According to ωB97M-V/SMD//B3LYP-D4, silicon cluster Si(SiH$_{3}$)(OH)$_{2}$-H: Si-H cleavage by aqueous HF$_{2}$⁻ with NH$_{4}$⁺ (3 further explicit waters, etchant at 1 mol/L, its parts already together, associative path) (remark: this method missed its lab check) has an E$_{elec}$(RC) rel. to isolated reactants of -47.0 kJ mol⁻¹, a ΔE‡_el (separated reactants → TS1, Si-F bond formation) of -8.4 kJ mol⁻¹, an electronic energy of the adduct intermediate relative to the separated reactants of -34.6 kJ mol⁻¹, an electronic energy of the second transition state relative to the separated reactants (Si-H breaks and 2 H transfers) of 3.9 kJ/mol and an electronic energy ΔE of the product complex referenced to the free reactants of -123.4 kJ mol⁻¹.

According to ωB97M-V/SMD//B3LYP-D4, the aqueous cleavage of the Si-N bond of Si(NH2)F2-N(SiH3)2 (a cluster model of silicon nitride) by HF with H3PO4 (3 further explicit waters, etchant at 1 mol/L, its parts already together, associative path) (remark: this method missed its lab check) has an E$_{elec}$(RC) rel. to isolated reactants of -37.7 kJ mol⁻¹, an electronic energy of the first intermediate (adduct) relative to the separated reactants of -107.5 kJ mol⁻¹, an electronic energy of TS2 (Si–O bond formation) relative to separated reactants of -86.5 kJ mol⁻¹, a ΔE$_{el}$ for separated reactants → TS3 (2 H transferred) of -117.0 kJ mol⁻¹, an electronic energy of INT3 (adduct) relative to the separated reactants of -153.6 kJ mol⁻¹ and an E$_{elec}$ rel. to isolated reactants (TS4, Si-N breaking) of -117.1 kJ mol⁻¹.

According to ωB97M-V/SMD//B3LYP-D4, the Si-Cl cleavage reaction between the OH⁻ anion and halogen-etched silicon in aqueous media (cluster model: Si(SiH$_{3}$)$_{3}$-Cl) (4 further explicit waters, etchant at 1 mol/L, associative path) (remark: this method missed its lab check) has an E$_{elec}$(RC) rel. to isolated reactants of -35.2 kJ mol⁻¹, an electronic energy of the adduct intermediate relative to the separated reactants of -47.2 kJ mol⁻¹, a ΔE‡_elec (separated reactants → TS2, Si–Cl bond rupture, 2 × H transfer) of -45.9 kJ mol⁻¹ and an electronic energy ΔE of the product complex referenced to the free reactants of -143.6 kJ mol⁻¹.

At the ωB97M-V/SMD//B3LYP-D4 level, acid hydrolysis of the Si–O bond in the SiO$_{2}$ cluster model Si(OH)F$_{2}$-OSiH$_{3}$ by aqueous H$_{3}$O⁺ (2 further explicit waters, etchant at 1 mol/L, associative path) (remark: this method missed its lab check; probably too high, as the hydronium must stay beside the bond) shows an E$_{elec}$(RC) rel. to isolated reactants of -27.3 kJ mol⁻¹, a ΔE‡_el (separated reactants → TS1, Si-O bond formation) of -8.3 kJ mol⁻¹, an electronic energy of the first intermediate (adduct) relative to the separated reactants of -17.4 kJ mol⁻¹, an electronic energy ΔE of the second TS (transfer of H) measured from the separated reactants of 16.8 kJ mol⁻¹, an E$_{el}$(INT2, adduct) − E$_{el}$(separated reactants) of 13.4 kJ mol⁻¹ and a third-step (H transfer) transition-state electronic energy relative to the reactants at infinite separation of 16.5 kJ mol⁻¹.

According to ωB97M-V/SMD//B3LYP-D4, the Si–N bond-breaking reaction between H$_{3}$PO$_{4}$ and SiF$_{2}$-NH in the Si3N4 model ring SiF$_{2}$NH(SiH$_{2}$NH)$_{3}$ under aqueous conditions (3 further explicit waters, etchant at 1 mol/L, associative path) (remark: this method missed its lab check) has an E$_{elec}$(RC) rel. to isolated reactants of -38.1 kJ mol⁻¹, an electronic energy of TS1 (Si–O bond formation and H transfer) relative to the separated reactants of -18.6 kJ mol⁻¹, an electronic energy of the first intermediate (adduct) relative to the separated reactants of -85.6 kJ mol⁻¹, an E$_{el}$(INT2, adduct) − E$_{el}$(separated reactants) of -82.6 kJ mol⁻¹, a ΔE(TS2, Si–N cleavage) relative to separated reactants of -46.0 kJ mol⁻¹ and an electronic energy ΔE of the product complex referenced to the free reactants of -121.4 kJ mol⁻¹.

According to ωB97M-V/SMD//B3LYP-D4, the wet-etch step in which H$_{3}$PO$_{4}$ in water breaks the Ga-N bond of the GaN cluster model GaCl$_{2}$(H$_{2}$O)-NHGa(OH)$_{2}$(H$_{2}$O) (3 further explicit waters, etchant at 1 mol/L, a path on which the metal first binds the new group) (remark: this method missed its lab check; includes the metal's uptake of water; the metal may hold too few waters; forms with a further bridge, which can be much lower, were left out) has an E$_{elec}$(RC) rel. to isolated reactants of -79.5 kJ mol⁻¹, a ΔE‡_el (separated reactants → TS1, Ga-O bond formation) of -82.0 kJ mol⁻¹, an electronic energy of the intermediate (bond intact, new non-water ligand on the metal) relative to separated reactants of -102.1 kJ mol⁻¹, a ΔE(TS2, Ga–N cleavage) relative to separated reactants of -37.9 kJ mol⁻¹ and an electronic energy ΔE of the product complex referenced to the free reactants of -136.3 kJ mol⁻¹.

According to ωB97M-V/SMD//B3LYP-D4, silicon-germanium bond oxidation by an aqueous etchant of H$_{2}$O$_{2}$ plus NH$_{3}$ in the Si(GeH$_{3}$)$_{3}$-GeH$_{3}$ cluster used to model SiGe (3 further explicit waters, etchant at 1 mol/L, its parts already together, multistep oxidation) (remark: this method missed its lab check) has an E$_{elec}$(RC) rel. to isolated reactants of -33.7 kJ mol⁻¹, a ΔE‡_el (separated reactants → TS1, Si-O bond formation) of 0.7 kJ mol⁻¹, an electronic energy of the adduct intermediate relative to the separated reactants of -8.2 kJ mol⁻¹, a ΔE(TS2) relative to separated reactants, Ge-O formation with Si-Ge and O-O cleavage of 40.1 kJ mol⁻¹ and an electronic energy ΔE of the product complex referenced to the free reactants of -436.3 kJ mol⁻¹.

According to ωB97M-V/SMD//B3LYP-D4, hydrolysis of the Al–N bond in the AlN cluster model AlF$_{2}$(H$_{2}$O)-NHAl(OH)$_{2}$(H$_{2}$O) by H2O in aqueous solution (3 further explicit waters, in pure water, hydrolysis) (remark: this method missed its lab check; includes the metal's uptake of water; the metal may hold too few waters; forms with a further bridge, which can be much lower, were left out) has an E$_{elec}$(RC) rel. to isolated reactants of -93.4 kJ mol⁻¹, an electronic barrier to Al–N bond scission measured from the separated reactants of -17.4 kJ mol⁻¹ and an electronic energy ΔE of the product complex referenced to the free reactants of -131.0 kJ mol⁻¹.

At the ωB97M-V/SMD//B3LYP-D4 level, the aqueous oxidation of the Ge-H bond of Ge(SiH3)3-H (a cluster model of SiGe) by ClO⁻ (3 further explicit waters, etchant at 1 mol/L, one-step oxidation) (remark: this method missed its lab check) shows an E$_{elec}$(RC) rel. to isolated reactants of -31.6 kJ mol⁻¹, an electronic energy of the transition state relative to the separated reactants (Ge-O forms, H-O forms, Ge-H breaks and O-Cl breaks) of 69.9 kJ/mol and an electronic energy ΔE of the product complex referenced to the free reactants of -376.5 kJ mol⁻¹.

According to ωB97M-V/SMD//B3LYP-D4, the rupture of the Si–N bond of Si(NHSiH$_{3}$)$_{2}$(NH$_{2}$)-NH$_{2}$ (a molecular model of silicon nitride) by the HF$_{2}$⁻ anion together with the NH$_{4}$⁺ cation in water (3 further explicit waters, etchant at 1 mol/L, its parts already together, associative path) (remark: this method missed its lab check) has an E$_{elec}$(RC) rel. to isolated reactants of -58.2 kJ mol⁻¹, a ΔE‡_el (separated reactants → TS1, Si-F bond formation) of -53.8 kJ mol⁻¹, an electronic energy of the adduct intermediate relative to the separated reactants of -116.2 kJ mol⁻¹, a ΔE(TS2, Si–N cleavage) relative to separated reactants of -80.1 kJ mol⁻¹ and an electronic energy ΔE of the product complex referenced to the free reactants of -140.9 kJ mol⁻¹.

According to ωB97M-V/SMD//B3LYP-D4, the wet-etch step in which HBr in water breaks the Zn-Se bond of the ZnSe cluster model Zn(OH)(H$_{2}$O)$_{2}$-SeH (3 further explicit waters, etchant at 1 mol/L, its parts already together, a path on which the metal first binds the new group) (remark: this method missed its lab check; includes the metal's uptake of water; the metal may hold too few waters) has an E$_{elec}$(RC) rel. to isolated reactants of -132.2 kJ mol⁻¹, a ΔE‡_el (separated reactants → TS1, Zn-Br bond formation) of -126.4 kJ mol⁻¹, an electronic energy of the intermediate (bond intact, new non-water ligand on the metal) relative to separated reactants of -152.3 kJ mol⁻¹, a ΔE(TS2, Zn–Se cleavage) relative to separated reactants of -97.3 kJ mol⁻¹ and an electronic energy ΔE of the product complex referenced to the free reactants of -106.5 kJ mol⁻¹.

According to ωB97M-V/SMD//B3LYP-D4, the aqueous cleavage of the Si-Si bond of Si(OH)3-SiH2CH3 (a cluster model of carbon-doped silicon) by HF (3 further explicit waters, etchant at 1 mol/L, associative path) (remark: this method missed its lab check) has an E$_{elec}$(RC) rel. to isolated reactants of -30.6 kJ mol⁻¹, a ΔE‡_el (separated reactants → TS1, Si-F bond formation) of -6.0 kJ mol⁻¹, an electronic energy of the adduct intermediate relative to the separated reactants of -20.4 kJ mol⁻¹, a second-TS electronic energy referenced to the separated reactants, Si-Si breaks with 3 H transferred of 48.2 kJ mol⁻¹ and an electronic energy ΔE of the product complex referenced to the free reactants of -167.5 kJ mol⁻¹.